r2SCAN meta-GGA predicts that In4Ga8AsPSb10 in Cm, no. 8 has an energy of formation of -0.21 eV per atom. r²SCAN+rVV10 gives KInTe in Cmcm (remark: doubtful: it includes the strain energy of another functional's geometry) an energy of formation of -0.83 eV per atom. rMS-RPBEl gives LiZrPdAl in P-43m an energy of formation of -0.52 eV per atom. r²SCAN+rVV10 gives Co2PdNi6 in C2/m (remark: doubtful: it includes the strain energy of another functional's geometry) an energy of formation of 0.03 eV per atom. DFT-LDA gives GaMnHfC in P-6m2, no. 187 (spins ferromagnetic) (remark: doubtful) an energy of formation of -0.41 eV per atom. OFR2 predicts that CaGaSn in P63/mmc has an energy of formation of -0.56 eV per atom. RPA@r²SCAN predicts that palladium diselenide in P6_3/mmc, no. 194 has an energy of formation of 0.01 eV per atom. PET-OMat-S (machine-learned potential) predicts that Bi2AuCuBa4 in P4/mmm, no. 123 has an energy of formation of -0.66 eV per atom. SevenNet-l3i5 (machine-learned potential) predicts that Ga2RuZr6 in P-62m, no. 189 has an energy of formation of -0.42 eV per atom. r2SCAN meta-GGA gives Nb2VHfN2 in Amm2, no. 38 an energy of formation of -1.05 eV per atom. r2SCAN meta-GGA predicts that cobalt arsenide sulfide in Pmn2_1, no. 31 has an energy of formation of -0.51 eV per atom. PBEsol+D3 gives SrB2S4 in R-3, no. 148 an energy of formation of -1.01 eV per atom. HSE06 hybrid DFT predicts that Zn4Mg4S7Se in P3m1, no. 156 has an energy of formation of -1.21 eV per atom. rMS-RPBEl predicts that Ta2Mn2Cr3Ru in Pmmm (remark: doubtful) has an energy of formation of -0.04 eV per atom. DFT (PBEsol) predicts that RuCo3NiAg3 in P1 (P1 order with 43% unlike pairs) has an energy of formation of 0.33 eV per atom. HSE06 hybrid DFT gives Al3Au3Zr2Sc in Amm2, no. 38 an energy of formation of -0.75 eV per atom. DFT-LDA gives TaHf4Se8Te2 in P3m1, no. 156 (remark: doubtful: it includes the strain energy of another functional's geometry) an energy of formation of -1.08 eV per atom. WC predicts that AlCuAg in Imma, no. 74 (remark: doubtful: it includes the strain energy of another functional's geometry) has an energy of formation of -0.13 eV per atom. DFT-LDA predicts that cubic perovskite caesium magnesium fluoride (started as Pm-3m) has an energy of formation of -3.48 eV per atom. DFT (PBEsol) gives Hf4BN3 in Pm-3m, no. 221 an energy of formation of -1.70 eV per atom. r2SCAN meta-GGA predicts that W3TaS6Te2 in Imm2 (remark: doubtful: it includes the strain energy of another functional's geometry) has an energy of formation of -0.78 eV per atom. r2SCAN meta-GGA predicts that Sn2SrSb2 in R-3m, no. 166 has an energy of formation of -0.49 eV per atom. PET-MAD-S 1.6 (machine-learned potential) gives In2SbAsS6Se2 in P1, no. 1 an energy of formation of -0.34 eV per atom. MACE-MPA-0 (machine-learned potential) predicts that GaIn3Co8Fe4 in Pm-3m, no. 221 has an energy of formation of 0.01 eV per atom.